{"formula": "rutile-type TiO2–GeO2 superlattice with (100) interfaces", "case": "1 and 1 cation planes in turn, stress-free, space group Cmmm, the ideal rutile cell's axes", "xc": "DFT-PBEsol", "remark": "not checked against measurements", "a [Å]": 4.536, "unit-cell edge length b [Å]": 4.536, "c [Å]": 2.890, "cell volume per formula unit [Å³]": 29.73, "maximum deviation of the cell angles from 90° [°]": 0.2}
{"formula": "layered hexagonal GaN co-doped with 4.17 cat% Zn and 4.17 cat% Si, held flat", "case": "fully relaxed, single Ga44Zn2Si2N48 SQS", "xc": "DFT-PBEsol", "remark": "not checked against measurements", "lattice constant a [Å]": 3.299, "lattice parameter c [Å]": 4.710}
{"formula": "perovskite SrTiO3 with 1 Ba for Sr in 4 formula units", "case": "(001) film at -3% biaxial strain, space group Cmm2, pseudocubic axes a ≤ b", "xc": "DFT (LDA)", "remark": "not checked against measurements; for one orientation of the dopants", "a [Å]": 3.763, "unit-cell edge length b [Å]": 3.763, "c [Å]": 4.017, "cell volume per formula unit [Å³]": 56.88, "average bond angle at anions shared by neighboring octahedra [°]": 169.2}
{"formula": "cubic rocksalt (B1) AlN with magnesium and hafnium substituting 25% and 25% of the cations, respectively", "case": "fully relaxed, single Al24Mg12Hf12N48 SQS", "xc": "DFT (r2SCAN)", "remark": "not checked against measurements", "lattice constant a [Å]": 4.279}